Calculations on the B step (close-packed, with a triangular microfacet) on the (111) surface of Co (Fm-3m) (unreconstructed, one layer high, from the vicinal (221) surface with terraces 7.1 Å wide) with LDA on rescaled PBEsol geometries (remark: such dipoles came out smaller than the few measured ones) yield a step dipole moment per repeat unit (positive when it reduces the work function) of 0.194 D.